Within r2SCAN, a near-interfacial Si DB (three back bonds to C) with added F in a stack of Al₂O₃ on (0001)-face 4H-SiC (interface 1 (Al₂O₃ on the silicon face, (0001), of 4H-SiC), 0.9 Å into the 4H-SiC) (remark: one site in one model; the site was built around H, so may be tight; a lower structure may be missing; not checked against measurements) is found to have a binding energy (positive if bound) relative to interstitial F 4.8 Å into the 4H-SiC (Fermi level at the VBM of 4H-SiC) of 5.47 eV.